First-principles data

gas-phase reaction Y(EtCp)3 + H2O → Y(EtCp)2(OH) + EtCpH
functional: PBE0-D3(BJ)
remark: not checked against measurements; the saddle lies below the separated products; the barrier from the reactants' complex may be much higher
Δ‡H (one step, 298 K, from separated reactants): -2.0 kJ/mol
entropy of the transition state relative to the separated reactants at 298 K and 1 bar, single step: -161 J/(mol K)

amorphous InGaZnO4 with a low mass density of 5.24 g cm⁻³, H atom (neighbours Zn at 1.64 Å (which has 3 O), Zn at 1.80 Å (3 O); nearest O at 2.69 and 2.81 Å) at interstitial H (charge -1; as H on metal; nearest metals Zn at 1.6 Å, Zn at 1.8 Å, Zn at 3.3 Å, Ga at 3.4 Å and Ga at 3.7 Å)
functional: DFT (r2SCAN)
remark: such values missed their lab check, which had only other elements; a learned potential made the glass; usually not the lowest form at this charge; the sign means little, as η is near 1
nuclear quadrupole coupling constant C_Q of ²H: 0.040 MHz
electric-field-gradient (EFG) asymmetry η: 0.92

intermetallic RuAl [Pm-3m], interstitial S (S_i) diffusion, in 1 bar H2S + 1 bar H2, dilute limit assumed, compound phases excluded
functional: r2SCAN+rVV10 + harmonic transition-state theory on rescaled r2SCAN geometries and vibrations
remark: not checked against measurements
log10 permeability in atoms/(m·s) at 100 °C: -33.8
log10 permeability in atoms/(m·s) at 400 °C: -9.7
log10 permeability in atoms/(m·s) at 800 °C: 1.5

oxygen vacancy (V_O) in amorphous indium gallium zinc oxide with In:Ga:Zn = 2:1:1, site mean
functional: HISS
remark: a learned potential made the glass; not checked against measurements
lowest single-hop vacancy migration barrier, charge +2: 0.69 eV

the reaction Al(CH3CH(CH2)CH3)2(CH2CHCH2)* → Al(CH3CH(CH2)CH3)2* + CH2CHCH2* on Al/Rh-terminated RhAl(110)
functional: rev-vdW-DF2
remark: this method puts whole depositions too far uphill; a bond is so stretched that an adsorbate may be little more than its pieces
energy of reaction with all species adsorbed separately: -0.47 eV

4L-MoSe2 in the AbA-BcB-CbC-AcA configuration, stacking notation starts at the bottom, capitals mark anions
functional: DFT-LDA
remark: not checked against measurements
E_VBM − E_vac (top side): -5.140 eV
E_CBM − E_vac (top side): -4.290 eV

cyclo[CH(SiI3)CHCHCHCH] on Si-terminated C54 TiSi2(111)
functional: rev-vdW-DF2
remark: this method missed its lab check on binding energies
harmonic Gibbs free energy of adsorption at 10 Pa and 200 °C: 0.60 eV
harmonic Gibbs free energy of adsorption at 10 Pa and 300 °C: 0.92 eV
harmonic Gibbs free energy of adsorption at 10 Pa and 400 °C: 1.24 eV

amorphous-phase Al3O3N, reaction Al-O + H2O → Al-OH + H-O of one molecule with one Al-O bond, averaged over 3 representative bonds
functional: r2SCAN+rVV10
remark: this method missed its lab check on reaction energies; a learned potential made the glass; the search is unsure in glasses with a metal; many such bonds gave no path; at some sites the attacked bond doesn't fully break; at some sites it includes a lasting rearrangement of the glass
ΔrE relative to the infinitely separated molecule and glass, negative if exoergic: 0.78 eV

gaseous C4F10, name: decafluorobutane
functional: ωB97M-V//ωB97X-D3(BJ)
remark: probably too low, as the hole spreads too widely
vertical ionisation energy (VIE): 12.94 eV

sp²-bonded amorphous BN, reaction B-N + NH3 → B-NH2 + H-N of one molecule with one B-N bond, precursor complex for attack at the B of one BN3 unit, on a typical 1.47 Å bond whose leaving N is shared by 3 B at 110° and 122° to it
functional: r2SCAN+rVV10
remark: the glass is a bond-switching model; other bonds change too
attacked-B Bader charge: 2.26 e
Bader effective charge of the departing N atom: -2.26 e
Bader charge q of the N from the incoming molecule: -1.33 e
partial charge (Bader) on the transferred H: 0.45 e

the fcc Cu(001) / Al-terminated θ-CuAl2(001) junction, listed from the bottom up, matched at 29:5 surface cells, strained by up to 0.7%, each crystal's close-packed rows turned from the last one's by 3°
functional: DFT (r2SCAN)
remark: an idealized interface
interlayer spacing between the lower Cu and the upper CuAl2: 1.95 angstrom
minimum Cu-Al interatomic distance, lower Cu to upper CuAl2: 2.33 angstrom
shortest Cu-Cu distance (between the lower Cu and the upper CuAl2): 2.48 Å

gaseous PdCpF, name: (cyclopentadienyl)fluoropalladium
functional: ωB97M-V//ωB97X-D3(BJ)
remark: not checked against measurements; a ground state's spin is unsure
vertical ionisation energy (VIE): 8.28 eV
first adiabatic ionization energy: 7.91 eV
vertical EA: 1.74 eV
adiabatic electron affinity EA_ad: 2.15 eV

interstitial H in amorphous In-Zn oxide (In:Zn = 1:2), charge 0, with H bonded to Zn at 1.76 Å, Zn at 1.78 Å, and 2.35 Å from the nearest O
functional: DFT (r2SCAN)
remark: a learned potential made the glass
Bader atomic charge of H: -0.21 e

the gas-phase dissociation TaCl4(OtBu) → TaCl4 + OtBu
functional: PBE0-D3(BJ)//ωB97X-D3(BJ)
remark: not checked against measurements
bond dissociation energy at 0 K: 4.17 eV

splitting of the silicon model compound SiF3-SiH3 at the Si-Si bond by the OH⁻ anion in water, microsolvated by 3 extra waters, 1 mol/L etchant, associative route
functional: PBE0-D3(BJ)/SMD//B3LYP-D4
remark: this method missed its lab check
G(reactant complex) − G(separated reactants) at 25 °C: 43.4 kJ/mol
ΔG of the first intermediate (adduct) vs. separated reactants at 25 °C: 13.3 kJ/mol
second-intermediate free energy referenced to the free reactants (adduct, 25 °C): -64.6 kJ/mol
Gibbs energy of the third transition state relative to the separated reactants (Si-Si breaks, 25 °C): 7.0 kJ/mol
relative Gibbs energy of IM3 at 25 °C (bond broken, new group bound to the center, separated reactants = 0): -15.1 kJ/mol
Gibbs free energy of the fourth transition state (2 H transfers) relative to the separated reactants at 25 °C: -10.9 kJ/mol

amorphous indium gallium zinc oxide with an atomic ratio of In:Ga:Zn = 3:2:1, In atom (with a share of the trapped electrons; neighbours O at 2.16, 2.28, 2.31 and 2.38 Å; nearest metal In at 2.89 Å; 5.52 Å from the defect) at interstitial H (charge -1; as a hydroxyl; nearest metals Ga at 2.3 Å, Zn at 2.5 Å, Ga at 2.6 Å, In at 2.8 Å and In at 2.8 Å)
functional: DFT (r2SCAN)
remark: such values missed their lab check, which had only other elements; a learned potential made the glass; metals trap two of the electrons, and in HSE06 such forms are almost never as stable as charge +1; includes a lasting rearrangement of the glass
¹¹⁵In C_Q: -301 MHz
electric-field-gradient (EFG) asymmetry η: 0.60

Sn-substituted Pca2₁ ZrO2, 12.5% of cation sites, fully relaxed at zero stress, one Zr28Sn4O64 special quasirandom structure, uniform switching path that exchanges the polar and spacer layers
functional: HSE06 on r2SCAN+rVV10 geometries
remark: another path to the same state is lower
calculated band gap (at the transition state): 5.73 eV

sulfur atom replacing selenium in a free-standing GaSe monolayer
functional: r2SCAN+rVV10
remark: not checked against measurements
formation energy when neutral (from α-S and solid Se): -0.18 eV

F-terminated Si(111) (one F per surface Si atom), etch step (*Si)3SiF + MeOH(g) → (*Si)3Si(OCH3) + HF(g) (MeOH replacing F), periodic slab with a lateral area of 1.15 nm²
functional: r2SCAN+rVV10
remark: this method missed its lab check on barriers
reaction barrier measured from the adsorbed initial state: 0.85 eV
saddle-point energy relative to the separated-reactant asymptote: 0.46 eV
reverse barrier from the adsorbed products: 0.64 eV
overall Ea (max. rise from any state to a later one, incl. desorption): 0.85 eV

sublimation 1/2 Zn2(C6H10NS2)4(s) → ZnC12H20N2S4(g) (C6H10NS2 has SMILES S=C([S-])N1CCCCC1), molecular crystal, sp. gr. P-1, Z(primitive) = 1
functional: rev-vdW-DF2
remark: this method missed its lab check on differences between like compounds; this functional's sublimation energies depend on the pseudopotentials
electronic sublimation energy (no vibrational corrections): 171.7 kJ/mol
enthalpy of sublimation at 298 K, estimated as the static sublimation energy minus 2RT: 166.7 kJ/mol

formation of RuH(CH3O)(CO)3 from Ru(CO)3 and CH3OH by gas-phase oxidative addition
functional: transition-state theory with Eckart tunneling on CCSD(T)//ωB97X-D3(BJ)
remark: the same calculation in ωB97M-V missed its lab check on rates; overstated, as the saddle lies below the reactants; may be far slower at low pressure; its basis overbinds saddles with such heavy atoms, so the barrier is probably too low
log10 k at 100 °C (high-pressure limit, k in cm³ molecule⁻¹ s⁻¹): -12.0
log10 k at 200 °C (high-pressure limit, k in cm³ molecule⁻¹ s⁻¹): -12.5
log10 k at 300 °C (high-pressure limit, k in cm³ molecule⁻¹ s⁻¹): -12.8
log10 k at 400 °C (high-pressure limit, k in cm³ molecule⁻¹ s⁻¹): -13.0

clean Cu(111), ordered monolayer of the alkyne C14H26 (R-C≡CH → RCC* + ½ H2, R = dodecyl), 3.64 molecules/nm², 1 per cell
functional: rev-vdW-DF2
remark: this kind of calculation missed its lab check
molecular layer thickness, taken as the vertical distance from the uncoated surface's top atom to the layer's top atom, H not counted: 11.5 angstrom

reaction 5 Ni(CH2CHCH2)2(g) + 3/2 [AlCl3]2(g) → Ni5Al3(s) + 11/2 C2H4(g) + 19/2 C2H2(g) + 9 HCl(g)
functional: ωB97M(2) with measured sublimation enthalpies and rev-vdW-DF2's formation energy of the solid
remark: the same calculation in ωB97M-V missed its lab check
298 K reaction enthalpy: 28.63 eV

gas-phase dissociation InCp → In + Cp
functional: B2GP-PLYP-D3(BJ)//ωB97X-D3(BJ)
remark: not checked against measurements
bond dissociation energy at 0 K: 3.34 eV